β-Si3N4(0001) with 6.0 NH2 and 6.0 NH per nm², surface N atom (bonded to 2 H and Si, and to Hf of the adsorbate; donating an H bond to N; 0.1 Å above the adsorbate-free surface's top heavy atom; one of 2 alike) beside the adsorbed product of the step N-H* + N-Hf(NH2)3* → (N)2Hf(NH2)2* + NH3 (earlier: HfCl4 binds at N-H and loses Cl as HCl, then NH3 replaces the grafted group's Cl with NH2, releasing HCl (three times)), coverage 0.67 per nm² by r²SCAN ΔSCF on r²SCAN+rVV10 geometries (remark: its lab check passed, but had no case like this; the product may have lower forms) => N 1s core ionization energy (relative to the vacuum level of the surface with no adsorbate, calibrated using one experimental peak) 402.59 eV, N 1s chemical shift referenced to the substrate's own N 1s line 2.17 eV, N 1s XPS shift due to initial-state effects, measured from the substrate's own peak 1.38 eV, screening component of the substrate-referenced nitrogen 1s binding-energy shift 0.79 eV
Al2O3 on GaN(0001), mean line of the regular N atoms inside the GaN in a stack by HSE06 ΔSCF (remark: one small model of the interface; the glass has partly ordered) => nitrogen 1s core-electron binding energy (ref. GaN VBM, single-line experimental calibration) 395.28 eV
dried amorphous SiO2, with strained, exposed Si and 1.4 free OH per nm², N atom (in C6H16HfN2; bonded to 2 C and Hf, and to Si of the surface) of reacted Hf(NEtMe)4 (split into C6H16HfN2 (on O and Si) and 2 × C3H8N (on Si)), coverage 0.69 per nm² by r²SCAN ΔSCF on r²SCAN+rVV10 geometries (remark: its lab check passed, but had no case like this; one small patch, and a learned potential made the glass; the surface is metastable, as it has a lower form; other products may be lower) => N 1s core ionization energy (relative to the vacuum level of the surface with no adsorbate, calibrated using one experimental peak) 404.51 eV
(NH$_2$ + H)/AlN(10$\bar{1}$0) (one Al-NH$_2$ bond per top Al, one N-H bond per top N), surface N atom (bonded to 2 H and Al, and to Hf of the adsorbate; 0.1 Å above the adsorbate-free surface's top heavy atom; one of 2 alike) beside intact adsorbed HfCl4, areal coverage of 1.08 per square nanometer by r²SCAN ΔSCF on r²SCAN+rVV10 geometries (remark: its lab check passed, but had no case like this) => N 1s core ionization energy (relative to the vacuum level of the surface with no adsorbate, calibrated using one experimental peak) 402.66 eV, N 1s chemical shift referenced to the substrate's own N 1s line 1.80 eV, N 1s XPS shift due to initial-state effects, measured from the substrate's own peak 0.90 eV, screening component of the substrate-referenced nitrogen 1s binding-energy shift 0.90 eV
Si(100)-(2×1), with one H on each dimer atom, N atom (in C3CoNO4; bonded to O and Co, and to Si of the surface) of reacted Co(CO)3(NO) (inserted into a surface Si-Si bond), coverage 0.85 per nm² by r²SCAN ΔSCF on r²SCAN+rVV10 geometries (remark: its lab check passed, but had no case like this; other products may be lower; less sure, as electrons probably drifted into a level that the hole pulls down) => N 1s core ionization energy (relative to the vacuum level of the surface with no adsorbate, calibrated using one experimental peak) 403.32 eV
bare Al(111) slab, N atom (bonded to 2 C, and to Al of the surface) of intact adsorbed pyridine, areal coverage of 0.91 per square nanometer by RPBE ΔSCF on r²SCAN+rVV10 geometries (remark: its lab check passed, but had no case like this) => E$_B$(N 1s) (E$_F$ = 0, calibrated to one experimental line) 399.28 eV
amorphous Al2O3 between TaN(001) electrodes with 4.8 more O per nm², N atom (bonded to 5 Ta at 2.07 to 2.34 Å; 2.3 Å from the defect's centre; 4.0 Å into the electrode from the electrode's outer plane) at interstitial O (3.3 Å into the electrode from the electrode's outer plane) in a stack by LAK ΔSCF on r²SCAN geometries (remark: atoms' shifts narrowly missed their lab check; one small model of the interface; the stack has a lower, rebuilt form; includes a wider rearrangement of the stack) => E$_B$(N 1s) relative to E$_F$, calibrated to one measured peak 397.00 eV, shift in the nitrogen 1s binding energy from its average in the interior of the electrode in the structure without the defect -1.11 eV
amorphous HfO2 with 6.7 OH per nm², N atom (bonded to 3 C, and to Hf of the surface) of intact adsorbed NEt3, coverage 0.84 per nm² by PBEsol ΔSCF on r²SCAN+rVV10 geometries (remark: its lab check passed, but had no case like this; one small patch, and a learned potential made the glass) => N 1s core ionization energy (relative to the vacuum level of the surface with no adsorbate, calibrated using one experimental peak) 403.98 eV
clean NiSi(010) (Pnma setting, b the shortest axis), N atom (bonded to 3 F, and to Ni of the surface) of intact adsorbed NF3, areal coverage of 0.89 per square nanometer by PBEsol ΔSCF on r²SCAN+rVV10 geometries (remark: its lab check passed, but had no case like this; the thin slab distorts; the surface is metastable, as it has a lower form; at best metastable, as a reacted form is lower) => E$_B$(N 1s) (E$_F$ = 0, calibrated to one experimental line) 405.17 eV
(110) surface of molybdenum with a 2×1 superstructure of oxygen in threefold hollows at half-monolayer coverage, N atom (bonded to 2 C and Si, and to Mo of the surface; one of 2 alike) of intact adsorbed SiMe2(NMe2)2, areal coverage of 0.89 per square nanometer by RPBE ΔSCF on r²SCAN+rVV10 geometries (remark: its lab check passed, but had no case like this) => E$_B$(N 1s) (E$_F$ = 0, calibrated to one experimental line) 398.66 eV
bare W(110) slab, N atom (bonded to 2 H and N, and to W of the surface; one of 2 alike) of intact adsorbed N2H4, areal coverage of 0.88 per square nanometer by PBEsol ΔSCF on r²SCAN+rVV10 geometries (remark: its lab check passed, but had no case like this) => E$_B$(N 1s) (E$_F$ = 0, calibrated to one experimental line) 401.23 eV
clean cubic TaN(100) in a distorted geometry, surface N atom (bonded to H and Ta; 1.7 Å above the adsorbate-free surface's top heavy atom) beside reacted H2O (split into OH (on Ta) and H (on N)), areal coverage of 0.65 per square nanometer by PBEsol ΔSCF on r²SCAN+rVV10 geometries (remark: its lab check passed, but had no case like this; the thin slab distorts; the surface is metastable, as it has a lower form; the slab is probably too thin, so it may be 0.4 eV off; other products may be lower) => E$_B$(N 1s) (E$_F$ = 0, calibrated to one experimental line) 396.98 eV, N 1s chemical shift referenced to the substrate's own N 1s line -1.66 eV
bare Rh(111) slab, N atom (bonded to N and C, and to Rh of the surface) of intact adsorbed benzotriazole, areal coverage of 1.01 per square nanometer by RPBE ΔSCF on r²SCAN+rVV10 geometries (remark: its lab check passed, but had no case like this) => E$_B$(N 1s) (E$_F$ = 0, calibrated to one experimental line) 398.58 eV
amorphous HfO2 between TiN(001) electrodes with 5.2 more O per nm², N atom (bonded to 4 Ti at 1.98 to 2.07 Å; 2.2 Å from the defect's centre; in the electrode's outer plane) at a Ti vacancy (in the electrode's outer plane) in a stack by r²SCAN ΔSCF (remark: atoms' shifts narrowly missed their lab check; one small model of the interface; the stack has a lower, rebuilt form; atoms move off their sites) => E$_B$(N 1s) relative to E$_F$, calibrated to one measured peak 395.88 eV, shift in the nitrogen 1s binding energy from its average in the interior of the electrode in the structure without the defect -1.41 eV
bare, unpassivated amorphous InGaZnO$_4$, N atom (bonded to 2 C and Si, and to Ga of the surface; one of 2 alike) of intact adsorbed SiH(NMe2)3, areal coverage of 0.86 per square nanometer by r²SCAN ΔSCF on r²SCAN+rVV10 geometries (remark: its lab check passed, but had no case like this; one small patch, and a learned potential made the glass; at best metastable, as a reacted form is lower; a bond of the surface opens) => N 1s core ionization energy (relative to the vacuum level of the surface with no adsorbate, calibrated using one experimental peak) 405.04 eV
amorphous Al$_2$O$_3$ surface at a coverage of 7.2 OH per nm², N atom (bonded to 2 C and Al; one of 2 alike) of intact adsorbed Al(NMe2)3, areal coverage of 0.90 per square nanometer by HSE06 ΔSCF on r²SCAN+rVV10 geometries (remark: its lab check passed, but had no case like this; one small patch, and a learned potential made the glass; the surface is metastable, as it has a lower form; at best metastable, as a reacted form is lower; a bond of the surface opens) => N 1s core ionization energy (relative to the vacuum level of the surface with no adsorbate, calibrated using one experimental peak) 402.75 eV
O-precovered Ru(0001) (0.25 ML, hcp sites, 2×2), N atom (bonded to H and 2 C) of intact adsorbed imidazole, areal coverage of 0.99 per square nanometer by RPBE ΔSCF on r²SCAN+rVV10 geometries (remark: its lab check passed, but had no case like this; the hole is probably overscreened in this small cell) => E$_B$(N 1s) (E$_F$ = 0, calibrated to one experimental line) 401.25 eV
bare Ir(111), N atom (bonded to N) of intact adsorbed N2, coverage 0.98 per nm² by r²SCAN ΔSCF on r²SCAN+rVV10 geometries => E$_B$(N 1s) (E$_F$ = 0, calibrated to one experimental line) 398.93 eV
clean (10$\bar{1}$0)-oriented GaN surface, surface N atom (bonded to H and 3 Ga; level with the adsorbate-free surface's top heavy atom) beside reacted EtSH (split into C2H5S (on Ga) and H (on N)), areal coverage of 1.01 per square nanometer by HSE06 ΔSCF on r²SCAN+rVV10 geometries (remark: its lab check passed, but had no case like this; other products may be lower) => N 1s core ionization energy (relative to the vacuum level of the surface with no adsorbate, calibrated using one experimental peak) 402.52 eV, N 1s chemical shift referenced to the substrate's own N 1s line 0.73 eV
bare Ge(100), with buckled dimers (p(2×2)), N atom (in H8NSi3; bonded to 3 Si) of reacted trisilylamine (split into H8NSi3 (on Ge) and H (on Ge)), coverage 0.78 per nm² by PBEsol ΔSCF on r²SCAN+rVV10 geometries (remark: its lab check passed, but had no case like this; other products may be lower) => N 1s core ionization energy (relative to the vacuum level of the surface with no adsorbate, calibrated using one experimental peak) 403.02 eV